Calculated properties

r2SCAN gives YMn₂In [R3m, no. 160] (remark: doubtful: it relaxed to a cell whose proportions differ from the given one's by over 8%) an electronic DOS in a window of about ±0.2 eV centered on the Fermi energy of 0.715 states/eV per atom, an average Fermi velocity of 3.012 10⁵ m/s, a spin polarisation of the electronic states near the Fermi level of -48.33 % and a maximum spin magnetic moment on a single atom of 4.046 μB.
rMS-RPBEl gives CuTlTe₂ [I4̄2d, no. 122] ((001) plane strained biaxially by -1%) an electronic DOS in a window of about ±0.2 eV centered on the Fermi energy of 0.103 states/eV per atom.
PBEsol gives tetragonal YC2 [I4/mmm] (+1% uniaxial strain along [110]) an electronic DOS in a window of about ±0.2 eV centered on the Fermi energy of 0.253 states/eV per atom, an average Fermi velocity of 9.345 10⁵ m/s, a strain-induced change in total energy of 0.890 meV per atom and a σ (uniaxial, tension positive) of 2.098 GPa.
PBEsol predicts that NaRhBr₆ [R3̄, no. 148] has an electronic DOS in a window of about ±0.2 eV centered on the Fermi energy of 0.833 states/eV per atom, a polycrystalline shear modulus in the Voigt-Reuss-Hill approximation of 6.60 GPa, a polycrystalline Young's modulus (Hill) of 17.97 GPa, an elastic constant C11 of 32.02 GPa, an elastic constant C12 of 15.47 GPa and an elastic constant C13 of 14.28 GPa.
mBEEF gives Ta2W [I4/mmm] an electronic DOS in a window of about ±0.2 eV centered on the Fermi energy of 0.878 states/eV per atom and an average Fermi velocity of 5.637 10⁵ m/s.
LDA predicts that TiRhPtAl [I4̄m2, no. 119] (in the unit cell of TiCoPtAl) (remark: doubtful: the average over energy may be far from the value at the Fermi level itself, and can even change the other way) has an electronic DOS in a window of about ±0.2 eV centered on the Fermi energy of 0.492 states/eV per atom.
LDA gives Hf₂WTiSi₄ [Pmm2, no. 25] (in the unit cell of Nb₂WTiSi₄) an electronic DOS in a window of about ±0.2 eV centered on the Fermi energy of 0.705 states/eV per atom.
r2SCAN+rVV10 gives Ni4MgSb [C2/m] (on the lattice of Ni4ZnSb) an electronic DOS in a window of about ±0.2 eV centered on the Fermi energy of 0.600 states/eV per atom.
HSEsol gives ZnTi₅ [P6̄m2, no. 187] (in the unit cell of MgTi₅) an electronic DOS in a window of about ±0.2 eV centered on the Fermi energy of 0.496 states/eV per atom.
HSE06 predicts that BaAuIn₃ [I4mm, no. 107] has an electronic DOS in a window of about ±0.2 eV centered on the Fermi energy of 0.353 states/eV per atom, a polycrystalline shear modulus in the Voigt-Reuss-Hill approximation of 24.56 GPa, a polycrystalline Young's modulus (Hill) of 63.24 GPa, an elastic constant C11 of 86.13 GPa, an elastic constant C12 of 18.13 GPa and an elastic constant C13 of 40.11 GPa.
vdW-DF-cx gives ZrNi₂As₂ [P3̄m1, no. 164] an electronic DOS in a window of about ±0.2 eV centered on the Fermi energy of 0.655 states/eV per atom.
r2SCAN+SOC predicts that TiV₃ [Fm3̄m, no. 225] has an electronic DOS in a window of about ±0.2 eV centered on the Fermi energy of 1.813 states/eV per atom and an average Fermi velocity of 3.363 10⁵ m/s.
r2SCAN-L predicts that PtNiSi2 [Pmc21] has an electronic DOS in a window of about ±0.2 eV centered on the Fermi energy of 0.249 states/eV per atom.
r2SCAN gives ZrNb3C3 [R3m] an electronic DOS in a window of about ±0.2 eV centered on the Fermi energy of 0.510 states/eV per atom.
optB88-vdW predicts that CrPt₅ [P6̄2m, no. 189] (remark: not the ground state) has an electronic DOS in a window of about ±0.2 eV centered on the Fermi energy of 1.524 states/eV per atom, a spin polarisation of the electronic states near the Fermi level of 54.10 % and a maximum spin magnetic moment on a single atom of 2.705 μB.
PBEsol predicts that Y₃NiAl₃Ge₂ [P6̄2m, no. 189] has an electronic DOS in a window of about ±0.2 eV centered on the Fermi energy of 0.499 states/eV per atom.